PtAg2Cu4 (I4/mmm) | LDA (VWN) | DOS within ~0.2 eV of E_F 0.333 states/eV per atom
cubic AgSn2 (Fm-3m), with the lattice vectors of CuSn2 | OFR2 (remark: doubtful) | DOS within ~0.2 eV of E_F 0.427 states/eV per atom | mean Fermi velocity ⟨v_F⟩ 11.39 10⁵ m/s
tetragonal TiNiGa (I4mm) | DFT-LDA | DOS within ~0.2 eV of E_F 0.943 states/eV per atom | mean Fermi velocity ⟨v_F⟩ 2.699 10⁵ m/s
tetragonal Hf2Mn (I4/mmm), with the lattice vectors of Ta2Mn | HSE | DOS within ~0.2 eV of E_F 0.696 states/eV per atom | mean Fermi velocity ⟨v_F⟩ 4.459 10⁵ m/s
monoclinic Pd5Sn (C2), with the lattice vectors of Ag5Sn | AM05 | DOS within ~0.2 eV of E_F 0.777 states/eV per atom
hexagonal ScNb2B6 (P6/mmm) | r²SCAN | DOS within ~0.2 eV of E_F 0.205 states/eV per atom
RuN2 (Pnnm), +4.5% uniaxial strain along [001] | HSE12s | DOS within ~0.2 eV of E_F 0.179 states/eV per atom | strain energy per atom 21.59 meV per atom | σ (uniaxial, tension positive) 17.57 GPa
cubic Ru7Pd (Im-3m), with the lattice vectors of Fe7Pd | DFT-LDA | DOS within ~0.2 eV of E_F 1.615 states/eV per atom
D022 TaNi3, +2.4% equibiaxial strain in (100), other strain components zero | r²SCAN | DOS within ~0.2 eV of E_F 0.385 states/eV per atom | mean Fermi velocity ⟨v_F⟩ 4.343 10⁵ m/s | strain energy per atom 21.32 meV per atom | direction-averaged in-plane stress σ_ip (positive for tension) 11.15 GPa
rhombohedral PtCoO2 (R-3m), shear strain of +2.25% between the [0001] and [11-20] directions | DFT-LDA | DOS within ~0.2 eV of E_F 0.206 states/eV per atom | mean Fermi velocity ⟨v_F⟩ 5.711 10⁵ m/s | strain energy per atom 1.379 meV per atom | shear stress 1.990 GPa | isotropically averaged Drude plasma energy 4.645 eV | direction-averaged ρλ 20.07 10⁻¹⁶ Ω m²
cubic TaNiSi (F-43m), +2% equibiaxial strain in (001), other strain components zero | HISS | DOS within ~0.2 eV of E_F 0.462 states/eV per atom | mean Fermi velocity ⟨v_F⟩ 5.546 10⁵ m/s | strain energy per atom 16.45 meV per atom | direction-averaged in-plane stress σ_ip (positive for tension) 8.662 GPa
3R-TaS2 (R3m), -2% biaxial strain in the (0001) plane | HSE06+D3(BJ) | DOS within ~0.2 eV of E_F 0.564 states/eV per atom | mean Fermi velocity ⟨v_F⟩ 3.607 10⁵ m/s | strain energy per atom 14.51 meV per atom | direction-averaged in-plane stress σ_ip (positive for tension) -6.585 GPa
TaFePtPd (I-4m2), +2% biaxial strain in the (001) plane | GGA-PBEsol | DOS within ~0.2 eV of E_F 1.073 states/eV per atom | mean Fermi velocity ⟨v_F⟩ 2.643 10⁵ m/s | spin polarization near the Fermi level -65.84 % | maximum local spin moment 2.004 μB | strain energy per atom 9.539 meV per atom | direction-averaged in-plane stress σ_ip (positive for tension) 5.178 GPa
Ni2Co3 (I4/mmm) | HSE12 | DOS within ~0.2 eV of E_F 0.234 states/eV per atom | spin polarization near the Fermi level -21.67 % | maximum local spin moment 2.261 μB
Ti3Rh (Pm-3n) | HSE | DOS within ~0.2 eV of E_F 1.004 states/eV per atom
ZrAl2 (P6/mmm), -3% uniaxial strain along [1-100] | HSEsol | DOS within ~0.2 eV of E_F 0.279 states/eV per atom | mean Fermi velocity ⟨v_F⟩ 8.419 10⁵ m/s | σ (uniaxial, tension positive) -6.032 GPa
VPt2Al (Fm-3m), on the lattice of VNi2Al | DFT-LDA | DOS within ~0.2 eV of E_F 1.108 states/eV per atom | mean Fermi velocity ⟨v_F⟩ 3.244 10⁵ m/s | maximum local spin moment 0.001 μB
monoclinic CaNi3ZnAl (P2/m) | vdW-DF | DOS within ~0.2 eV of E_F 0.571 states/eV per atom
cubic Pd2P (Fm-3m) | HSEsol | DOS within ~0.2 eV of E_F 0.510 states/eV per atom | mean Fermi velocity ⟨v_F⟩ 7.762 10⁵ m/s
cubic Cr7Ge (Pm-3) | GGA-PBEsol | DOS within ~0.2 eV of E_F 0.906 states/eV per atom | Voigt–Reuss–Hill shear modulus 117.3 GPa | Young's modulus (Voigt–Reuss–Hill average) 306.0 GPa | elastic tensor component C11 486.1 GPa | elastic tensor component C12 148.4 GPa | elastic tensor component C44 91.53 GPa
tetragonal AgCo2Al3 (P4/mmm) | MS-PBEl | DOS within ~0.2 eV of E_F 0.465 states/eV per atom
orthorhombic Mo (Fddd) | r²SCAN | DOS within ~0.2 eV of E_F 0.690 states/eV per atom | mean Fermi velocity ⟨v_F⟩ 5.217 10⁵ m/s
Y2PtAu (Fm-3m) | mBEEF | DOS within ~0.2 eV of E_F 0.612 states/eV per atom | mean Fermi velocity ⟨v_F⟩ 6.462 10⁵ m/s
triclinic CuZnI3Br (P1) | r²SCAN+D3(BJ) | DOS within ~0.2 eV of E_F 1.106 states/eV per atom